First-principles data

At the r2SCAN+rVV10 level, SiBr₄ adsorbed on the clean m-HfO₂(1̄11) surface (molecularly adsorbed at 0.76 per nm²) (remark: not checked against measurements; at best metastable, as a reacted form is lower in r2SCAN+rVV10; a bond of the surface opens) shows an adsorption energy (negative if bound) of -1.35 eV. At the r2SCAN+rVV10//rev-vdW-DF2 level, CFO adsorbed on Pt(111) (remark: the same calculation in rev-vdW-DF2 missed its lab check) shows a formation energy (against H2O(g), CH4(g), HF(g) and H2(g)) of 1.85 eV. According to r2SCAN+rVV10, Ag incorporated on the Hf sublattice (Ag_Hf) in CdI2-type HfS₂ (remark: the spin is unsure; a lower state may be missing) has a unpaired electrons (charge -2) of 1, a unpaired electrons (charge -3) of 0.0 and a local moment on the Ag atom (charge -2, in its PAW sphere) of 0.23 μB. At the HISS level, a vacancy on a W site near the interface of amorphous HfO₂ on monolayer WS₂ (3.1 Å from interface 2 on the monolayer WS₂ side, 6-fold S-coordinated site) (remark: one site in one model; one charge is only metastable; the carrier is trapped on other atoms nearby; not converged with the cell's size; the same calculation in HSE06 missed its lab check) shows a transition level above valence band of monolayer WS2 (-3/-4) of 2.50 eV. At the RPBE on r2SCAN+rVV10 geometries level, one Mg atom on free-standing monolayer 1H-MoTe2 with two Te vacancies, one in each face and as close as they can be (remark: not checked against measurements; may not be converged; assumes that the spin changes freely; leaving the opening costs more; at its deepest site the atom has taken the place of one Mo, which it pushed off) shows a barrier to pass through the sheet from its deepest site of 0.62 eV. According to DFT-r2SCAN, Si₂N₂O [Cmc2₁] (sinoite-type, c < b < a setting, (001)[110] shear, all other stress components relaxed) has a true shear stress (at 21% shear strain) of 15.3 GPa, a true shear stress (at 24.5% shear strain) of 17.6 GPa, a true shear stress (at 26.2% shear strain) of 18.4 GPa, a true shear stress (at 28% shear strain) of 19.2 GPa, a true shear stress (at 28.9% shear strain) of 18.6 GPa and a true shear stress (at 31.5% shear strain) of 18.5 GPa. According to binary-encounter-Bethe (BEB) theory on G0W0 levels//ωB97X-D3(BJ), gaseous CoCp(CO)(SMe2) (name: carbonyl(cyclopentadienyl)(dimethyl sulfide)cobalt) (remark: not checked against measurements; a ground state's spin is unsure) has an electron-impact ionization rate coefficient (Maxwellian electrons, kT = 2 eV) of 1.7e-15 m³/s, an electron-impact ionization rate coefficient (Maxwellian electrons, kT = 3 eV) of 9.2e-15 m³/s, an electron-impact ionization rate coefficient (Maxwellian electrons, kT = 5 eV) of 4.6e-14 m³/s and an electron-impact ionization rate coefficient (Maxwellian electrons, kT = 10 eV) of 2.1e-13 m³/s. At the RPBE//rev-vdW-DF2 level, Ru(CO)₄ on the Al-terminated (100) surface of RuAl precovered with 13.0 H/nm² (1.07 nm² of surface per periodic cell) (remark: the same calculation in rev-vdW-DF2 missed its lab check on clean surfaces; the layer rearranges into a higher form than its reference, and a lower one may exist; it may split as it lands) shows an adsorption energy (negative if bound) of -1.38 eV and a change in adsorption energy from the clean surface (positive if weaker) of 0.59 eV. At the r2SCAN+rVV10 on rev-vdW-DF2 geometries level, an ordered monolayer of the thiol C4H10S (R-SH → RS* + ½ H2, R = butyl) on uncoated ZrN(100) substrate (coverage 3.82 molecules nm⁻², 2 per surface cell) (remark: this kind of calculation missed its lab check; such changes were mostly too negative) shows a change in work function on coating of 0.94 eV. At the DD-r2SCAN level, Pt on Al's site in alpha-Al2O3 [R-3c] (net spin 1 μB at charge -2 and 0 μB at charge -3) (remark: one charge is never the lowest (negative U)) shows a mass-weighted displacement ΔQ between the charge states (-2/-3) of 5.26 amu^½ Å and a largest displacement of an atom between the charge states (-2/-3) of 0.34 Å. At the ωB97M-V/C-PCM//B3LYP-D4 level, Si-O bond breaking by HF(aq) in SiO₂ modeled as a Si(OH)₂F-OSi(OH)₃ cluster (4 additional explicit H₂O, etchant at 1 mol L⁻¹, associative reaction path) (remark: this method missed its lab check; the change with temperature is unreliable) shows a log10 of the Eyring rate per bond in s⁻¹ (80 °C, 1 mol/L of etchant) of 3.4. At the LC-ωPBE-D3(BJ)/SMD//B3LYP-D4 with no outer waters and a literature proton hydration energy level, the aqueous equilibrium [Zn(C10H12N2O8)]²⁻ + H2O ⇌ [Zn(C10H12N2O8)(OH)]³⁻ + H⁺ (ligand, in any protonation state: ethylenediaminetetraacetate) (remark: the same calculation in ωB97M-V/SMD missed its lab check; the method's mean absolute error on like measurements is 4.1 log units) shows a pKa at 25 °C of 22.1. According to HSE06 on r2SCAN geometries, an In atom (neighbours O at 2.11, 2.15, 2.19, 2.19 and 2.26 Å; H at 1.88 Å; nearest metal Ga at 3.05 Å; 1.88 Å from the defect) at an O vacancy holding one H (charge -1; as H on metal; the missing O was bonded to 4 In; nearest metals In at 2.1 Å, In at 2.2 Å, In at 2.3 Å, In at 2.4 Å and Ga at 2.7 Å) in amorphous In-Ga-O with In:Ga = 2:1 (remark: such values missed their lab check, which had only other elements; a learned potential made the glass; it may ionize in a larger cell; metals trap two of the electrons, and in HSE06 such forms are almost never as stable as charge +1) has a quadrupole coupling C_Q of ¹¹⁵In of -82 MHz and a field-gradient asymmetry η of 0.13. At the DFT-r2SCAN level, an O atom (bonded to 2 Ga and 1 Zn; 3.94 Å from the defect) at an O vacancy holding one H (charge -1; as H on metal; the missing O was bonded to 1 In and 2 Ga; nearest metals In at 1.7 Å, Ga at 1.9 Å, Ga at 1.9 Å, Ga at 3.2 Å and Ga at 3.6 Å) in amorphous In-Ga-Zn oxide (In:Ga:Zn = 1:4:1) (remark: such values missed their lab check; a learned potential made the glass; metals trap two of the electrons, and in HSE06 such forms are almost never as stable as charge +1; the sign means little, as η is near 1) shows a quadrupole coupling C_Q of ¹⁷O of -4.89 MHz and a field-gradient asymmetry η of 0.99. At the DFT-r2SCAN level, a Ga atom (bonded to 5 O; 2.67 Å from the defect) at interstitial H (charge -1; as a hydroxyl; nearest metals In at 2.5 Å, Ga at 2.7 Å, In at 2.8 Å, In at 2.8 Å and In at 3.1 Å) in amorphous In-Ga-O with In:Ga = 3:1 (remark: not checked against measurements; a learned potential made the glass; metals trap two of the electrons, and in HSE06 such forms are almost never as stable as charge +1; without the cell's charged background, about 0.2 eV higher per unit of positive charge; with the core hole its sign may differ) shows an initial-state Ga 1s binding-energy shift (relative to its element's mean in the defect-free film) of -0.04 eV and an initial-state Ga 1s binding-energy shift (relative to the same atom without the defect) of -0.02 eV. According to r2SCAN with HSE06 band edges, F incorporated on the As sublattice (F_As) in ordered In₀.₂₅Al₀.₇₅As [P4̄3m] (ordered compound, μ_i set to the pure elements) (remark: not checked against measurements) has a formation energy with Fermi level in mid gap of -1.59 eV and a most stable charge with Fermi level in mid gap of 0.00 e. According to RPBE//rev-vdW-DF2, Ir(CH2CHCHCH2)Cp adsorbed on Ir(211) precovered with 7.7 NH per nm² (1.82 nm² cell) (remark: the same calculation in rev-vdW-DF2 missed its lab check on clean surfaces) has a formation energy (against Ir(CH2CHCHCH2)Cp(g)) of 0.72 eV and a change in adsorption energy from the clean surface (positive if weaker) of 2.56 eV. According to PBEsol on HSE06 geometries, Zr incorporated on the Al sublattice neighboring Ca incorporated on the Al sublattice (Zr_Al–Ca_Al) in wurtzite AlN [P6₃mc] (charge -1, spin 1/2, about Cs symmetry, nucleus: Ca with 4 N at 2.19 to 2.26 Å, part of the defect, 3.23 Å from the atom with the most spin) (remark: the isotropic part lacks core polarization) has an isotropic ⁴³Ca hyperfine coupling a of 0.31 MHz and an axial ⁴³Ca hyperfine coupling b (A∥ = a + 2b) of -0.75 MHz. According to r2SCAN+rVV10, monoclinic ZrO₂, space group P21/c, with Sc on 12.5% and W on 6.25% of cation sites (stress-free, Zr₂₆Sc₄W₂O₆₄ SQS supercell, one configuration) (remark: not checked against measurements) has a mean optical permittivity of 4.99. According to transition-state theory on r2SCAN+rVV10, the reaction GaCl3(g) + H* → GaCl2* + HCl(g) (exchange with a surface group; the molecule's Cl atom bonds to the surface group's H atom, and the rest of the molecule stays on the surface) at a surface P atom on H-covered InP(001)-2×2 (one H on each dimer, 1.39 nm² cell) (remark: not checked against measurements; the products lie above the transition state; the saddle may be that of another motion) has a log10 of the rate of crossing the barrier in s⁻¹ (from the gas at 1 Torr, per free site, 550 °C) of 1.8, a log10 of the rate of crossing the barrier in s⁻¹ (from the gas at 1 Torr, per free site, 700 °C) of 2.0, a log10 of the rate constant of crossing the barrier in s⁻¹ (from the adsorbed state, 400 °C) of -0.7, a log10 of the rate constant of crossing the barrier in s⁻¹ (from the adsorbed state, 550 °C) of 1.9 and a log10 of the rate constant of crossing the barrier in s⁻¹ (from the adsorbed state, 700 °C) of 3.7. According to HSE06 ΔSCF on r2SCAN geometries, S on P's site next to interstitial H in zinc-blende GaP [F-43m] (charge 0, atom: Ga with 1 H at 1.62 Å and 3 P at 2.33 Å, 1.6 Å from the defect) (remark: such values missed their lab check, which had only other elements; one k-point can split like atoms by about 0.3 eV) has a core-level Ga 2p binding-energy shift (relative to the perfect crystal) of -0.43 eV. According to transition-state theory on PBEsol with r2SCAN+rVV10's prefactor, a single Co adatom on the Mg(0001) surface (remark: the same calculation in r2SCAN+rVV10 missed its lab check on barriers; the prefactor is assumed, and may be tenfold off; only a scale, as the barrier is under 3 kT) has a rate per path of exchange with a surface atom (250 °C) of 1.5e+11 s⁻¹ and a rate per path of exchange with a surface atom (400 °C) of 2.8e+11 s⁻¹. According to optB88-vdW on rev-vdW-DF2 geometries, an ordered monolayer of the amine C4H11N (R-NH2 → RNH2*, R = butyl) on bare WC(0001), ending in W (coverage 3.9 molecules nm⁻², 2 per surface cell) (remark: not checked against measurements) has a reaction energy per molecule (from the uncoated surface and the gas, negative if favourable) of -1.56 eV. According to r2SCAN with HSE06 band edges, the F interstitial (Fᵢ) in ordered ZnSe₀.₂₅S₀.₇₅ [P4̄3m] (atomically ordered alloy) (remark: a lower state may be missing) has a highest stable charge of 1 e and a lowest stable charge of -1 e.